Calculated properties

When monoclinic MgO8Pu2 in C2/m is calculated with r2SCAN shifted to the HSE06 gap, the index of refraction at 589 nm almost perpendicular to the ab-plane is 1.86, the refractive index at 589 nm for light polarized along b is 2.54 and the principal refractive index at 589 nm (3° from a) is 2.64. We ran DFT-r2SCAN on TiPd3Cu in Cmcm and found that its optical absorption per unit volume of a small spherical particle in water between 400 and 700 nm is 9.1 μm²/μm³ and its optical absorption per unit volume of a small spherical particle in water between 700 and 1350 nm is 3.5 μm²/μm³. We ran DFT-r2SCAN on hexagonal As3ClO9Pb5 in P63/m and found that its mean atoms-in-molecules (AIM) charge on Pb is 1.39 e, its mean atoms-in-molecules (AIM) charge on As is 1.68 e, its mean atoms-in-molecules (AIM) charge on O is -1.25 e and its mean atoms-in-molecules (AIM) charge on Cl is -0.74 e. When L12 Fe3Pt in Pm-3m is calculated with DFT-r2SCAN, the unscreened Drude plasma frequency ħω_p is 6.14 eV, the quasi-static Q_LSPR (−ε_1/ε_2) at 633 nm is 0.27, the solar absorptance of an opaque sample is 35 %, the daylight transmittance of a 10 nm film is 23 % and the mean interband ε″ (800–2500 nm) is 38. When trigonal F2MnO6S2 in P-3 is calculated with r2SCAN+U+rVV10, the mean Mn spin moment together with the spin it induces in its surroundings is 5 Bohr magnetons. We ran r2SCAN+rVV10 on monoclinic IrLa4S2Se in P2/m and found that its C46 is 16.7 GPa. When YVGe3 in P63/mmc is calculated with DFT-r2SCAN, the shear modulus μ is 56.2 GPa, the Young's modulus is 141 GPa, the Poisson coefficient is 0.26, the crystal density is 6.42 g/cm^3, the K is 96.1 GPa and the Ranganathan–Ostoja-Starzewski anisotropy index is 0.16. When trigonal AtBiMgO6 in P312 is calculated with r2SCAN shifted to the HSE06 gap with spin–orbit coupling, the calculated energy difference ΔE (absorption onset minus band gap) is 0.08 eV, the energy at which direct absorption first reaches 10 per micrometre is 1.72 eV, the optical absorption coefficient for vertical transitions at a wavelength of 589 nm is 23 per μm and the η_max of an ideal 0.5 μm thick solar cell (direct transitions only) is 28.4 %. When tetragonal CoIr4 in I4/m is calculated with DFT-r2SCAN, the C11 is 565 GPa, the C12 is 206 GPa, the C13 is 232 GPa, the C33 is 518 GPa, the C44 is 239 GPa and the C66 is 220 GPa. We ran DFT-r2SCAN on tetragonal Al4Ir3Pd in P4/mmm and found that its N(E_F) is 0.27 per eV per atom. We ran DFT-HSE06 on orthorhombic Cr2InTe8V2 in Imm2 and found that its calculated E_g is 0.00 eV. We ran DFT-r2SCAN on hexagonal MgNiY in P-62m and found that its optical absorption per unit volume of a small spherical particle in water between 400 and 700 nm is 19 μm²/μm³ and its optical absorption per unit volume of a small spherical particle in water between 700 and 1350 nm is 5.6 μm²/μm³. When triclinic C30H28N2O14Zn3 in P-1 is calculated with r2SCAN+rVV10 shifted to the HSE06 gap, the refractive index n at 50° from [010] (λ = 589 nm) is 1.65, the refractive index n at 40° from [010] (λ = 589 nm) is 1.83 and the principal refractive index at 589 nm (39° from a) is 1.85. We ran r2SCAN shifted to the HSE06 gap on NaTlSnF6 in P312 and found that its long-wavelength refractive index is 1.50, its optical permittivity ε_opt is 2.24, its n(589 nm) is 1.51, its long-wavelength refractive-index anisotropy is 0.001, its Δn at 589 nm is 0.002 and its Abbe number is 41. We ran DFT-r2SCAN on monoclinic La2O7Si2 in P21/c and found that its C46 is -29.1 GPa. We ran DFT-r2SCAN on hexagonal CuLaMg4 in P-62m and found that its ΔE_f is -0.13 eV/atom. When rhombohedral MgSb3Zn3 in R-3 is calculated with DFT-r2SCAN (remark: metallic, and in good metals electrons carry most of the heat), the K/μ is 2.58, the longitudinal sound velocity is 3.32 km s⁻¹, the shear sound velocity is 1.68 km s⁻¹, the Debye-averaged speed of sound is 1.88 km s⁻¹, the Debye temp. is 194 K and the minimal lattice thermal conductivity (k_min) is 0.44 W/(m K). We ran DFT-r2SCAN on TiRh3 in Pm-3m and found that its reflectance (λ = 450 nm) is 73 %, its reflectance (λ = 550 nm) is 65 %, its reflectance (λ = 633 nm) is 66 % and its reflectance (λ = 650 nm) is 67 %. We ran r2SCAN+U+rVV10 on ammineite (Cl2CuH6N2) and found that its largest magnetic moment from the spin density integrated over an atomic sphere is 0.64 Bohr magnetons. When monoclinic AsBi2PY4 in P2/m is calculated with r2SCAN+rVV10, the mean atoms-in-molecules (AIM) charge on Y is 1.76 e, the mean atoms-in-molecules (AIM) charge on Bi is -1.61 e, the mean atoms-in-molecules (AIM) charge on As is -1.88 e and the mean atoms-in-molecules (AIM) charge on P is -1.94 e. We ran r2SCAN+rVV10 on tetragonal Cl6Cs2HgPd in I4/mmm and found that its cesium electric field gradient (V_zz) is -0.59 ×10²¹ V/m², its quadrupole asymmetry parameter for cesium is 0.00, its abs(C_Q) for Cs is 0.049 MHz and its highest pure quadrupole resonance frequency of cesium is 0.011 MHz. When hexagonal CaInLa in P63/mmc is calculated with DFT-r2SCAN, the lightness in the CIE L*a*b* color space is 80, the redness (a*) is -2, the yellowness (b*) is 4 and the C* is 5. We ran DFT-r2SCAN on tetragonal Co2InSc3 in P4/mmm and found that its mean interband ε″ (800–2500 nm) is 20. We ran DFT-HSE06 on tetragonal AgF4Mn in I41md and found that its calculated E_g is 2.69 eV. When NdPS4 in I41/acd is calculated with DFT-r2SCAN (remark: 4f levels left out), the distance to the convex hull is 0.0 meV per atom and the crystal density is 3.45 g/cm^3. When monoclinic O5Pu2 in C2/c is calculated with DFT-r2SCAN, the distance to the convex hull is 31 meV per atom, the E_coh per atom is 6.00 eV/atom, the crystal density is 8.43 g/cm^3 and the formation energy with SOC is -3.110 eV/atom. We ran r2SCAN+U on YVO3 in Imma and found that its mean V spin moment together with the spin it induces in its surroundings is 2 Bohr magnetons. We ran DFT-r2SCAN on tetragonal Au3Ba2Ga4Pd in P-4m2 and found that its ΔE_f is -0.65 eV/atom. We ran r2SCAN shifted to the HSE06 gap on monoclinic B10CaLa2O19 in C2 and found that its refractive index at 589 nm for light polarized along b is 1.64, its principal refractive index at 589 nm (40° from a) is 1.65 and its RI at 589 nm (41° from the c axis) is 1.69. When Zr2AuAl2 in P4/mbm is calculated with DFT-r2SCAN, the (ρλ)_max (worst transport axis) is 74.8 ×10⁻¹⁶ Ω m². We ran DFT-r2SCAN on monoclinic CsH4NaZn in P21/m and found that its mean atoms-in-molecules (AIM) charge on Cs is 0.80 e, its mean atoms-in-molecules (AIM) charge on Na is 0.86 e, its mean atoms-in-molecules (AIM) charge on Zn is 0.56 e and its mean atoms-in-molecules (AIM) charge on H is -0.56 e. When SrAg3In in Imma is calculated with DFT-r2SCAN, the (ρλ)_max (worst transport axis) is 15.8 ×10⁻¹⁶ Ω m².